DFT results

At the r2SCAN+U level, KMn2O4 (P1) shows a net magnetic moment μ of 0.00 μB per atom.
According to DFT (PBE), K2LiMnP2 (P-4m2) has a net magnetic moment μ of 0.67 μB per atom.
According to r2SCAN meta-GGA, LuMn3CoB (P6/mmm) has a net magnetic moment μ of 1.66 μB per atom.
At the r2SCAN+U level, Mn3Fe2O2F8 (Pnnm, #58) shows a net magnetic moment μ of 0.00 μB per atom.